We ran r²SCAN+rVV10 on bismuth-doped ZrO₂ in the polar Pca2_1 phase, Bi on 18.8% of cation sites with compensating V_O on 4.69% of O sites (stress-free, one Zr₂₆Bi₆O₆₁ SQS, homogeneous ferroelectric reversal along the tetragonal-mediated path) (remark: not checked against measurements; a more distorted form of the stress-free polar phase is lower; the tetragonal structure is distorted; the reversed state isn't stable) and found that its ΔE‡ to reach the t phase is 27.0 meV per formula unit. We ran r2SCAN on Ti diffusion by exchange with a vacancy in TaN (space group P6̄m2, no. 187) (replacing tantalum, with a tantalum-site vacancy as its partner) (remark: this method missed its lab check; a lower path may be missing) and found that its activation energy of diffusion at a fixed vacancy concentration is 3.54 eV. When gaseous Ti(NEtMe)2 (name: bis(ethylmethylamido)titanium) is calculated with ωB97M-V without VV10//ωB97X-D3(BJ), the μ_tot is 1.12 D. We ran ωB97M-V//ωB97X-D3(BJ) on the gas-phase dissociative ionization e⁻ + SbMe2(NHMe) → SbMe2⁺ + NHMe + 2 e⁻ (remark: not checked against measurements) and found that its 0 K thermochemical limit for the reaction is 9.95 eV. We ran PBEsol on the band of the bend of GeH bonded to three Ge (4 modes per cell) at the reacting site after the step SiH4(g) → SiH3* + H* (at two bonded surface atoms (bare Ge and bare Ge)) on Ge(110) surface with all other sites capped by H (1.4 nm² supercell) (remark: not checked against measurements; the product may have lower forms) and found that its infrared intensity per cell for polarization perpendicular to the surface is 2.0 km/mol. When an O atom (bonded to 3 In and 1 Zn at 2.00 to 2.18 Å) in a-In–Ga–Zn–O with cation ratio In:Ga:Zn = 5:1:3 (undefected host, quenched structure no. 2) is calculated with HSE06 on r²SCAN geometries (remark: such values missed their lab check; a learned potential made the glass), the C_Q (e²qQ/h) of ¹⁷O is 2.30 MHz. We ran LAK on r²SCAN geometries on an In atom (bonded to 5 O; 3.79 Å from the defect) at an O vacancy holding two H (charge 0; as two H on metals; the missing O was bonded to 4 In; nearest metals In at 2.1 Å, In at 2.4 Å, In at 2.7 Å, In at 2.8 Å and In at 3.5 Å) in glassy In₂O₃ (remark: such values missed their lab check, which had only other elements; a learned potential made the glass; includes a lasting rearrangement of the glass) and found that its ¹¹⁵In quadrupole coupling C_Q (eQV_zz/h) is 165 MHz. We ran r²SCAN+rVV10 on one adsorbed Cu atom on an Ru(0001) substrate (remark: this method missed its lab check on barriers; the program warned about an electronic state) and found that its lowest hopping diffusion barrier is 0.125 eV. We ran PBEsol on rescaled r²SCAN geometries on a free-standing (100) slab, 1.16 nm thick, of Ir (space group Fm3̄m, no. 225) (slab of 6 atomic layers, ordered H adlayer (6.7 atoms/nm²) on the top surface) and found that its density of states at the Fermi energy per conductor atom is 0.971 states/(eV atom). When the aqueous reaction H2O + Ga(OH)2(OGa(OH)2(H2O))(H2O) → Ga(OH)3(H2O) + Ga(OH)3(H2O) (undissociated solutes at 1 mol L⁻¹ in pure water, no explicit solvent molecules) is calculated with PBE0-D3(BJ)/SMD//B3LYP-D4 (remark: checked against only a few measurements), the free energy of reaction ΔGr (T = 25 °C) is 42.8 kJ/mol. We ran HSE06 on interstitial carbon close to the interface of SiO₂ with the (112̄0) face of 4H-SiC (6.4 Å into the 4H-SiC from interface 1, bonded to 1 C + 2 Si at charge +2, bonded to 1 C + 3 Si at charge -2) (remark: one site in one model; shallow levels aren't counted) and found that its equilibrium defect charge at EF − EV = 0, referenced to the 4H-SiC valence band is 2 e and its most stable charge state when EF lies at the CBM of 4H-SiC is -2 e. We ran r2SCAN on B-doped layered hexagonal AlN (16.7% of cation sites, layers held flat) (in-plane lattice fixed to that of wurtzite (0001) at -1% biaxial strain, one Al₄₀B₈N₄₈ special quasirandom structure) (remark: not checked against measurements) and found that its a-axis length is 2.991 Å and its unit-cell parameter c is 4.961 Å. When interstitial C (Cᵢ) in Si-I is calculated with r²SCAN with HSE06 band edges (remark: a charge may not be stable; a lower state may be missing), the lowest charge state that is stable is -1 e. When an O₂_i molecule in a-In-Ga-Zn-O at an In:Ga:Zn atomic ratio of 3:1:1 (at a void-edge site hosting molecular O₂ (S = 1) at q = 0, neither O coordinated to a metal) is calculated with DD-PBE0 (remark: a learned potential made the glass; not checked against measurements, and a related check on crystals missed; one site in one model), the transition level ε(0/2-) measured down from the CBM is 0.33 eV, the transition level ε(0/1-) measured down from the CBM is 0.16 eV and the transition level ε(1-/2-) measured down from the CBM is 0.51 eV. When Ga_Al defect near the interface between amorphous Al₂O₃ and the amorphous InGaZnO₄ beneath it (at a depth of 1.8 Å in amorphous Al₂O₃ from interface 1, 4-fold coordinated by O) is calculated with TASK (remark: one site in one model; shallow levels aren't counted), the stable charge state across the a-InGaZnO₄ band gap is 0.00 e. We ran ωB97M-V/C-PCM//B3LYP-D4 with no outer waters on the aqueous-phase ligand exchange between [Ge(OH)₄] and C₃H₄O₄ yielding [Ge(C₃H₃O₄)(OH)₃] + H₂O (ligand, in any protonation state: malonate) (remark: not checked against measurements, and ωB97M-V/SMD's mean absolute error on binding constants is 8.1 log units) and found that its log K at 25 °C is -2.1. We ran RPBE on rescaled rev-vdW-DF2 geometries on the IrAl(110) slab with one W atom substituted at the Ir site 2.3 Å below its Al/Ir-terminated surface (remark: the same calculation in rev-vdW-DF2 missed its lab check on pure metals) and found that its substitution energy E_sub (W on the Ir site, elemental solid reference states) is 2.87 eV and its impurity segregation energy, E(this site) − E(same site type 4.4 Å deep) is -0.08 eV. We ran B3LYP-D4/C-PCM on the first transition state in the aqueous oxidation of the Si-Sn bond of SiH2(OH)-SnH3 (a cluster model of SiGeSn) by HO2⁻ (3 further explicit waters, etchant at 1 mol/L, multistep oxidation; at this point: Si-O forms) and found that its Si–Sn(leaving group) distance is 2.574 Å, its imaginary frequency magnitude is 80 1/cm, its silicon–oxygen separation along the forming bond is 2.427 Å and its angle between the incoming and leaving groups at the reaction center is 77 degrees. We ran r2SCAN on Ag migration by the vacancy mechanism in W (space group Im-3m) (on W's site, paired with a vacancy of W) and found that its Bader charge on Ag in the most stable configuration is -0.48 e, its magnetic moment of the silver atom in the minimum-energy configuration is 0.0 μB, its defect-induced volume change upon relaxation, lowest-energy state is -4.6 Å^3 and its minimum Ag-W distance in the ground state is 2.72 Å. When the aqueous cleavage of the Si-N bond of Si(NH2)2F-N(SiH3)2 (a cluster model of silicon nitride) by acid hydrolysis with H3O⁺ (3 further explicit waters, etchant at 1 mol/L, associative path) is calculated with LC-ωPBE-D3(BJ)/SMD//B3LYP-D4 (remark: this method missed its lab check; in ωB97M-V/SMD it lies below a neighboring minimum, so is no barrier from that side), the Gibbs free energy change at 25 °C from the separated reactants to the third transition state (2 H transfers) is -6.9 kJ/mol. We ran r²SCAN on HSE06 geometries on Se at the O position (Se_O) in InGaZnO₄ (space group P2/m, no. 10) (Ga and Zn ordered in rows, charge +1, spin 1/2, on the O site with 2 Ga and 2 Zn at a mean 2.03 Å, about Cs symmetry, nucleus: Zn with 4 O at 1.90 to 2.03 Å and 1 Se at 2.51 Å, 2.51 Å from the atom with the most spin) (remark: this charge is never the stable one) and found that its ⁶⁷Zn quadrupolar coupling constant CQ is -8.89 MHz and its net unpaired spin inside the atomic Voronoi polyhedron is 0.052 electrons. We ran ωB97M-V//ωB97X-D3(BJ) on gaseous HfMe(NMe2)2⁻ (anion of: bis(dimethylamido)(methyl)hafnium) and found that its ground-state spin multiplicity (2S + 1) is 1. We ran RPBE on r²SCAN geometries on the recoil ejection of Al from the surface of bare NiAl(110) (kick along the outward normal to the Al atom, which has 6 Al-Ni and 4 Al-Al bonds to the surface and is outermost, 0.92 nm² cell at 0 K) (remark: not checked against measurements) and found that its vertical dissociation energy for removing a neutral aluminum atom at fixed geometry is 5.31 eV. When the dissociative attachment process e + Ir(O)H → O⁻ + IrH in the gas phase is calculated with r²SCAN-D4//ωB97X-D3(BJ) (remark: not checked against measurements), the 0 K thermochemical limit for the reaction is 3.65 eV.